First-principles data

| crystal | space group | theory | result |
|---|---|---|---|
| rock-salt ScS | Fm-3m | DFT-PBEsol | elastic constant C44 34.89 GPa; Poisson's ratio (Hill average) 0.275; longitudinal speed of sound in a polycrystal 7.125 km/s; transverse speed of sound in a polycrystal 3.968 km/s; elastic Debye temperature 511.2 K |
| lonsdaleite-type Sn | - | GFN1-xTB (tight binding) | elastic constant C44 17.74 GPa |